Simulation summary

With r²SCAN, we obtain for the (11-20) surface of ZnGaAsS (R3m) (9.8 Å film) a CBM depth below vacuum of 3.68 eV. With HISS+SOC, we obtain for the (100) surface of GaInCu2Se2Te2 (C2) (8.8 Å thick film) a theoretical minimum direct band gap of 2.039 eV. With r²SCAN, we obtain for a Li-on-Mg substitution (Li_Mg) in InZnScMg (F-43m) (1 of 8 replaced) an electronic density of states near the Fermi level (within about 0.4 eV) of 0.337 states/eV per atom. With r²SCAN+SOC, we obtain for the (100) surface of Al2AuPtCa (P4/nmm) (8.6 Å thick film) (remark: doubtful: it includes the strain energy of another functional's geometry) a surface energy σ of 1.14 J m⁻². With PBEsol, we obtain for the neutral Ti vacancy (V_Ti) in Mo2TiSiC4 (P3m1) (calculated in a cell of 32 atoms) an electronic density of states near the Fermi level (within about 0.4 eV) of 0.323 states/eV per atom. With r²SCAN, we obtain for a Sb-on-Te substitution (Sb_Te) (site 1 of 2) in Cu2MgSiSTe3 (Cm) (1 of 12 replaced) a lattice constant a of 8.427 Å, a unit cell dimension b of 8.430 Å, a cell parameter along the c axis of 6.980 Å, a mean dopant–neighbour distance over the 4 closest atoms of 2.604 Å and a volumetric strain based on volume per atom of -0.086 %. Calculations on Mo13V2 (P-1) with BLYP yield an electronic density of states near the Fermi level (within about 0.4 eV) of 0.611 states/eV per atom. Calculations on Zn5MgSe2Te4 (P3m1) with HSE06 yield a theoretical largest energy gap near the Fermi level of 1.700 eV and a theoretical occupied-unoccupied gap of 1.700 eV. Calculations on PtLaAs (P63/mmc) with r²SCAN+rVV10 yield an electronic density of states near the Fermi level (within about 0.4 eV) of 0.306 states/eV per atom. Calculations on Rh substituting for Si (site 3 of 3) in HP2-SiS2 (P21/c) (1 in 12) with PBEsol+SOC yield a total magnetization of the cell of 0.997 Bohr magnetons, a largest atomic spin magnetic moment of 0.411 Bohr magnetons and a maximum magnitude of the site-projected orbital moment of 0.003 Bohr magnetons. Calculations on an O-on-N substitution (O_N) (next to 2 W and 3 Zr) in WZrN2 (P-6m2) (1 of 16 replaced) with r²SCAN yield a lattice constant a of 3.654 Å, a cell parameter along the c axis of 4.421 Å, a mean dopant–neighbour distance over the 5 closest atoms of 2.208 Å and a volumetric strain based on volume per atom of 0.193 %. With HSE06, we obtain for the (100) surface of Ni2Co7Ir (C2/m) (18.7 Å thick film) an electronic density of states near the Fermi level (within about 0.2 eV) of 0.319 states/eV per atom, a spin polarization P close to the Fermi level of -19.65 % and a largest atomic spin magnetic moment of 2.176 Bohr magnetons.